Simulation summary

Q: What does RPBE//rev-vdW-DF2 give for the ALD surface step MoO2Br2* + Al* → MoO2Br* + AlBr* on Mo(110) with 14.3 nm⁻² of preadsorbed Al (supercell area of 1.12 nm²)?
A: The ΔΔE_TS (covered − clean, each vs. gas phase) is 1.04 eV.

Q: What does r²SCAN with a full core hole give for an O atom (neighbours Ga at 1.89 Å (which has 4 O), Ga at 1.97 Å (4 O), In at 2.16 Å (4 O); 2.27 Å from the defect) at an O vacancy (charge +2; the missing O was bonded to 2 In and 1 Ga; nearest metals Ga at 2.1 Å, In at 2.4 Å, In at 2.8 Å, Ga at 3.5 Å and In at 3.8 Å) in amorphous InGaZnO4 (cooled at 270 K/ps) (1 eV broadening, energy scale calibrated to ZnO's measured peak) (remark: such values missed their lab check; a learned potential made the glass; includes a lasting rearrangement of the glass)?
A: The O K-edge absorption onset at a cross section of 0.25 Mb is 531.96 eV, the normalized first moment of the O K-edge XAS spectrum over 528–548 eV is 538.65 eV, the 1st peak energy in O K-XANES (of 3 peaks) is 534.5 eV, the O K-edge XAS peak position (peak 2 of 3) is 540.6 eV and the E_peak (O K-edge absorption, peak 3 of 3) is 544.0 eV.

Q: What does DFT-r2SCAN give for the N-N pair (N_O–N_O) in MgO (charge +3, C2v symmetry, local vibrational mode: the 2nd highest of 2, an asymmetric Mg-N-Mg stretch) (remark: its lab check passed, but had no case like this)?
A: The vibrational frequency in the harmonic approximation is 776 cm⁻¹ and the harmonic frequency with ¹⁵N substituted for ¹⁴N at both N atoms of the defect is 766 cm⁻¹.

Q: What does r²SCAN+rVV10 give for the etch step (*N)2(*NH)Si(NH2) + HF(g) + H2O(g) → (*N)2SiF(NH2)···*NH2 + H2O(g) (HF adding across the Si-N back bond (to *NH), with H2O as the proton's relay) on β-phase Si3N4(0001) with mixed surface termination, 6.0 NH2 plus 6.0 NH per nm² (1.50 nm² supercell) (remark: not checked against measurements; a better way to the gas may need less)?
A: The energy to desorb the gaseous product is 0.74 eV.

Q: What does harmonic transition-state theory on RPBE//rev-vdW-DF2 give for the reaction SiHCl3* → SiHCl2* + Cl* on Ni/Si-terminated NiSi(111) precovered with 2.6 PF3 per nm² (1.16 nm² cell) (remark: the layer rearranges into a higher form than its reference, and a lower one may exist; the saddle is mainly another motion than the bond's breaking; the reactant is unbound in this method, so this means little)?
A: The 200 °C forward rate constant, log10(k/s⁻¹) is -2.2, the 300 °C forward rate constant, log10(k/s⁻¹) is 0.2 and the 400 °C forward rate constant, log10(k/s⁻¹) is 1.9.

Task: estimate the HSE06-D3(BJ)//r²SCAN+rVV10 result for the etch step (*C)3CH + HF(g) → (*C)2CHF + *CH (HF breaking the C-C back bond) on diamond(111), with one H on each top C atom (0.88 nm² cell) (remark: its k-points omit Γ, so the gap may be too wide).
Answer: theoretical initial thin-slab band gap including surface states 3.73 eV, HOMO level of the slab before the etch step (E_vac = 0) -4.41 eV, slab conduction band minimum (CBM) including surface states, relative to vacuum, before reaction -0.68 eV, theoretical electronic band gap of the thin slab in the transition structure, with surface states included 3.49 eV and theoretical electronic gap of the thin slab model with surface-bound products, counting surface states 3.80 eV

Q: What does DFT-r2SCAN give for a Si dangling bond backed by two C and one O near the interface of SiO2 on the (001) face of 3C-SiC (0.8 Å into the 3C-SiC from interface 1, total charge +1, reaction: Si-H + H in a bond of the channel → bare Si + H2) (remark: one path at one site in one model; the bonds that change differ from those named; more than one step, with one saddle converged; only H's modes are counted; the same calculation in HSE06 missed its lab check)?
A: The ZPE correction to the forward barrier (H) is -0.126 eV, the ZPE(TS) − ZPE(initial state), D isotope is -0.089 eV, the zero-point shift of the backward barrier, protium is 0.061 eV, the zero-point energy correction to the reverse barrier for deuterium is 0.043 eV, the zero-point energy correction to the reaction energy, with hydrogen is -0.187 eV and the zero-point energy correction to the reaction energy, with deuterium is -0.132 eV.

Q: What does DFT-HSE06 give for Ge on Zr's site next to Si on Zr's site in monoclinic ZrO2 (space group P21/c) (charge -1, spin 1/2, about C1 symmetry, nucleus: O with 1 Ge at 1.87 Å and 2 Zr at 2.09 to 2.13 Å, 1.87 Å from the atom with the most spin) (remark: this charge is never the stable one)?
A: The p contribution to the site's PAW-sphere spin magnetisation is 0.046 electrons.

Task: estimate the rev-vdW-DF2//r²SCAN+rVV10 result for the reaction 1/2 N2(g) → N(surface) on N-covered Al(100) at a coverage of 6.3 N atoms/nm², starting from the clean surface (1.27 nm² supercell) (remark: r2SCAN+rVV10 missed its lab check; a rebuilt layer, which a real surface needn't reach).
Answer: mean reaction energy between zero coverage and this coverage -1.89 eV and mean reaction energy between 3.1 nm⁻² and this coverage -2.13 eV

Q: What does ωB97M-V//r²SCAN+rVV10 give for the reaction SrI* + F* → Sr vacancy + SrFI(g) at a top Sr atom (originally bonded to 7 F) on SrF2 (111) surface (1.29 nm² supercell) (remark: not checked against measurements)?
A: The E_des(etch product) is 6.65 eV.

Q: What does r²SCAN-D4/SMD//B3LYP-D4 give for the aqueous cleavage of the Ge-Ge bond of Ge(GeH3)(OH)2-GeH3 (a cluster model of germanium) by F⁻ (2 further explicit waters, etchant at 1 mol/L, an alternative to the lowest path found, direct path with no adduct) (remark: this method missed its lab check; ωB97M-V's barriers for Ge and SiGe are far above those from measured etch rates)?
A: The activation free energy at 25 °C (largest rise from the reactants or any earlier minimum) is 86.7 kJ mol⁻¹.

Q: What does optB88-vdW//rev-vdW-DF2 give for RuCl(CO)(a) → Ru(CO)(a) + Cl(a) on RuAl(110)-Al/Ru (remark: this method puts whole depositions too far uphill)?
A: The reaction energy for separately adsorbed reactants and products is 0.48 eV.